rs-Al0.75Sc0.25N doped with 2.08 cation% Mg and 2.08 anion% O, stress-free, one quasi-random Al35Sc12MgN47O cell | HSE06 on r²SCAN+rVV10 geometries (remark: this method missed its lab check) | computed Eg (counting any defect levels) 3.05 eV
isolated system of one neutral barium atom and one neutral bismuth atom, lowest electronic state found, head-on collision, by centre-of-mass energy | scalar-relativistic LDA (remark: not checked against measurements; lacks spin-orbit coupling, which matters here) | closest-approach distance at 1 eV 2.298 Å | closest-approach distance at 3 eV 2.184 Å | closest-approach distance at 10 eV 1.962 Å | closest-approach distance at 30 eV 1.684 Å | closest-approach distance at 100 eV 1.353 Å